At the optB88-vdW//rev-vdW-DF2 level, adsorbed Al(CH3)3 on Mo(321) with preadsorbed F at 10.8 atoms/nm² (periodic surface cell of 1.11 square nanometres) (remark: the same calculation in rev-vdW-DF2 missed its lab check on clean surfaces; a pose with a barely broken bond is lower; an adsorbed state may be short-lived; it may split as it lands; it binds differently on the clean surface) shows a change in adsorption energy from the clean surface (positive if weaker) of 1.61 eV.

According to rev-vdW-DF2, trigonal SnS2 (P-3m1) (1T polytype, uniaxial tension along [0001], all other stress components relaxed) (remark: the same calculation in r2SCAN+rVV10 missed its lab check) has an ideal tensile strength (first peak of the true stress) of 1.34 GPa.

According to DD-r²SCAN, the Se(O) defect in β-Ga2O3 (C2/m) (O site, CN = 4 (Ga), d_avg = 2.01 Å, M = 1 μB (q = +5), 0 μB (q = +4)) (remark: it has rearranged away from the named sites; one charge is never the lowest (negative U); an unsure charge correction; such barriers missed their lab check, and real ones can be far lower) has a Marcus capture barrier (electron capture at charge +5) of 1.50 eV.

According to ωB97X-D3(BJ), the gas-phase ligand exchange GeCl4 + BBr3 → GeBrCl3 + BBr2Cl has a Ge-Cl distance (reacting bond in the first reactant) of 2.11 Å, a Ge-Cl Mayer bond order (reacting bond in the first reactant) of 1.12, a Hirshfeld charge on the Ge in the first reactant of 0.42 e, a B-Br distance (reacting bond in the second reactant) of 1.89 Å, a B-Br Mayer bond order (reacting bond in the second reactant) of 1.38 and a Hirshfeld charge on the B in the second reactant of 0.09 e.

At the HSE06 level, a vacant Si site near the boundary between Si4O5N2 and a Si(001) substrate (7.7 Å deep on the Si side of interface 1, 4 Si bonds at the site) (remark: one site in one model; this method missed its lab check) shows a transition level above valence band of Si (-1/-2) of 1.04 eV, a transition level below conduction band of Si (-1/-2) of 0.09 eV, a transition level above valence band of amorphous Si4O5N2 (-1/-2) of 3.56 eV and a transition level below conduction band of amorphous Si4O5N2 (-1/-2) of 2.45 eV.

According to harmonic transition-state theory on r²SCAN+rVV10//rev-vdW-DF2, CH3OH* dissociation to CH2OH* and H* on the Rh(111) surface at a Cp precoverage of 1.9 nm⁻² (periodic surface cell of 1.57 square nanometres) (remark: the same calculation in rev-vdW-DF2 missed its lab check on clean surfaces' barriers; any barrier to entering the layer is left out; the slab's lower magnetic state isn't used) has a log10 of the reaction probability per collision from the gas (300 °C, if the layer doesn't block it) of -2.3.

According to transition-state theory on rev-vdW-DF2//r²SCAN+rVV10, the reaction Si2H6 → SiH3* + SiH3* (dissociative adsorption) on bare Al(111) surface (1.10 nm² simulation cell) (remark: r2SCAN+rVV10 missed its lab check on barriers; a lower path may exist) has a log10 of the rate of crossing the barrier in s⁻¹ (from the gas at 1 Torr, per free site, 100 °C) of -9.8, a log10 of the rate of crossing the barrier in s⁻¹ (from the gas at 1 Torr, per free site, 200 °C) of -7.0, a log10 of the rate of crossing the barrier in s⁻¹ (from the gas at 1 Torr, per free site, 300 °C) of -5.1, a log10 of the rate of crossing the barrier in s⁻¹ (from the gas at 1 Torr, per free site, 400 °C) of -3.7, a log10 of the rate constant of crossing the barrier in s⁻¹ (from the adsorbed state, 100 °C) of -3.9 and a log10 of the rate constant of crossing the barrier in s⁻¹ (from the adsorbed state, 200 °C) of -0.4.

At the rev-vdW-DF2//r²SCAN+rVV10 level, the reaction N-H* + Sb(NMe2)3 → N-Sb(NMe2)2* + HNMe2 (first ligand exchange) on β-Si3N4(0001), surface coverage 6.0 NH2 nm⁻² and 6.0 NH nm⁻² (1.50 nm² simulation cell) (remark: not checked against measurements) shows an adsorption energy before reaction (negative if bound) of -0.53 eV, a reaction energy (from the separated reactants to the separated products) of -0.42 eV, a reaction energy (from the separated reactants to the separated products, at the best site found) of -0.48 eV and a reaction energy (from the separated reactants to the adsorbed products, before desorption) of -0.05 eV.

At the r²SCAN+rVV10 level, the etch step (*O)2SiF2 + ClF3(g) → (*O)SiF3 + *OClF2 (ClF3 breaking the Si-O back bond) on (0001)-oriented α-quartz (SiO2) with 9.7 × 10¹⁴ geminal surface hydroxyls per cm² (lateral cell size: 1.44 nm²) shows a zero-point correction to the activation barrier (from the adsorbed state) of 0.00 eV, a zero-point correction to the transition-state energy (relative to the separated reactants) of 0.02 eV, a zero-point correction to the adsorption energy before reaction of 0.02 eV and a zero-point correction to the reaction energy (from the separated reactants to the product) of 0.04 eV.

At the TASK level, a vacancy on an O site near the interface of SiO2 with polar-face 4H-SiC (structure model 3) (a-SiO2/4H-SiC(000-1) C-face, interface 2, 4.4 Å into the a-SiO2, site bonded to 2 Si) (remark: one site in one model; the same calculation in HSE06 missed its lab check) shows an effective correlation energy U (charge +1) of -1.93 eV.

At the LDA on r²SCAN+rVV10 geometries level, an orthorhombic (Pca2_1) ZrO2(001) ferroelectric capacitor with Mo(110) electrodes at zero bias (8 cation planes thick, bcc Mo strained to fit the film, abrupt single-domain model, polarization counted from cubic fluorite, with 1/2 O removed and 1/2 N added for each outermost cation at its top interface, at the bottom electrode) (remark: the same calculation in r2SCAN+rVV10 missed its lab check; includes any change in the interface's bonding) shows a change in the electron barrier on polarization switching (pointing away from the electrode minus toward it) of -0.02 eV.

At the rev-vdW-DF2 on r²SCAN+rVV10 geometries level, one CO2 molecule in amorphous As2Se3 network (one amorphous cell, at the diffusion path's bottleneck, nearest atom 1.46 Å from its center in the gas-free matrix, minimum penetrant–matrix distance C–Se 2.87 Å) (remark: not checked against measurements; a learned potential made the glass; a lower path may be missing; the top is approximate, as no saddle converged) shows a barrier to permeation (highest point of the easiest path through the glass, relative to the free gas) of 0.84 eV and a barrier to diffusion (highest point of the easiest path through the glass, relative to the lowest site) of 1.03 eV.

According to PBEsol on HSE06 geometries, Sc on Al's site next to interstitial H in wurtzite AlN (P63mc) (charge 0, spin 1/2, about Cs symmetry) (remark: this charge is never the stable one) has a net spin on all the Al atoms of 0.09 electrons, a net spin on all the H atoms of 0.46 electrons, a net spin on all the N atoms of 0.42 electrons and a net spin on all the Sc atoms of 0.03 electrons.

According to r²SCAN+rVV10, the ligand transfer F* + AlCl(CH3)2 → CH3* + AlFCl(CH3), which hands CH3 to a top Al atom (originally bonded to 3 O and 3 F; already with 2 CH3 in place of as many F) on fluorinated α-Al2O3(0001), with 15.3 F per nm² (1.37 nm² cell) (remark: this method missed its lab check on barriers; a higher saddle may lie on the way; a lower path may exist; a surface atom is also pulled from its site; other bonds change too) has an activation barrier (from the adsorbed state) of 1.13 eV, a transition-state energy (relative to the separated reactants) of 0.67 eV, a reverse barrier (from an intermediate) of 0.25 eV and an overall barrier (largest rise from any state to a later one, desorption included) of 2.24 eV.

According to r²SCAN ΔSCF on r²SCAN+rVV10 geometries, an Al atom (bonded to 2 C and Cl, and to Ge of the surface) of intact adsorbed AlMe2Cl on bare Ge(100) slab with p(2×2) dimer buckling (surface coverage 0.78 nm⁻²) (remark: not checked against measurements; at best metastable, as a reacted form is lower) has a core-level Al 2p3/2 binding-energy shift (relative to Al bonded to 2 C and Cl in gaseous AlMe2Cl) of -2.77 eV, an initial-state part of the Al 2p3/2 shift (relative to Al bonded to 2 C and Cl in gaseous AlMe2Cl) of -0.35 eV and a final-state (screening) part of the Al 2p3/2 shift (relative to Al bonded to 2 C and Cl in gaseous AlMe2Cl) of -2.42 eV.

According to optB88-vdW//rev-vdW-DF2, CH3CNC(CH2)CH2 on the Co/Si-terminated (110) surface of CoSi2 (remark: the same calculation in rev-vdW-DF2 missed its lab check; the surface itself rearranges) has a formation energy (against CH4(g), NH3(g) and H2(g)) of 4.42 eV.